Computed values

Formula	Space group	Case	Theory	Mean atomic volume [Å^3/atom]
Ta2MoN3	R32	+2% uniaxial strain along [0001]	rev-vdW-DF2	10.6
AlGa2InP4	#8	-	PBEsol	21.4
CdHgSe4Zn2	#156	under 4 GPa pressure	r2SCAN	24.3
Mg2S3SeZn2	#156	-	PET-OMat-S (machine-learned potential)	22.5